Simulation summary

EtNH2 adsorbed on amorphous SiO2 with 4.1 OH per nm², 0.69 intact molecules per nm² | r2SCAN+rVV10 (remark: one small patch, and a learned potential made the glass; the surface is metastable, as it has a lower form) | deformation energy of the surface 0.38 eV | deformation energy of the adsorbate 0.01 eV | interaction energy of the deformed adsorbate and surface -1.51 eV | nonlocal dispersion term of the adsorption energy -0.26 eV